DFT (r2SCAN) predicts that an O atom (bonded to 1 In, 1 Ga and 2 Zn; to 1 Ga and 2 Zn without the defect; 2.83 Å from the defect) at interstitial H (charge -1; as H on metal; nearest metals In at 1.8 Å, Zn at 2.0 Å, In at 2.2 Å, In at 2.7 Å and Zn at 2.8 Å) in amorphous InGaZnO4 (remark: not checked against measurements; a learned potential made the glass; usually not the lowest form at this charge; without the cell's charged background, about 0.2 eV higher per unit of positive charge; with the core hole its sign may differ) has an initial-state chemical shift of the O 1s binding energy from its mean in the defect-free film of -0.26 eV and an O 1s binding energy shift in the initial-state approximation, relative to the same atom without the defect of -0.11 eV.